{"compound": "LiAsF6", "space_group": "R-3", "system": "Ru substituting for As, 1 in 4", "method": "HSE06@PBE", "computed E_gap (HOMO-LUMO) [eV]": 3.777, "total spin magnetic moment of the cell [μB]": 3, "largest atomic spin magnetic moment [μB]": 2.104}
{"compound": "SnGeSi6", "space_group": "Amm2", "method": "DFT (PBE)", "volume [A^3/atom]": 22.5}